Computed values

Q: What does DFT (LDA) give for Cu1 Ge2 Ir1 Mg4 (P-6m2, hexagonal)?
A: The DOS within ~0.2 eV of E_F is 0.264 states/eV per atom.

Task: estimate the MS2 result for Al1 Ru3 W2 (P4/mmm, tetragonal).
Answer: DOS within ~0.2 eV of E_F 0.777 states/eV per atom

Task: estimate the r2SCAN+rVV10 result for Ag2 Au1 Ba1 Zn1 (I4mm, tetragonal).
Answer: DOS within ~0.2 eV of E_F 0.393 states/eV per atom

Q: What does v2-sregTM give for Fe2 Gd2 Mn1 (Immm, orthorhombic) (remark: doubtful: the cells may be in different spin or electronic states, so their differences needn't come from the stated change)?
A: The DOS within ~0.2 eV of E_F is 1.167 states/eV per atom, the degree of spin polarisation around E_F is 8.44 % and the max. atomic spin moment m_s is 7.031 Bohr magnetons.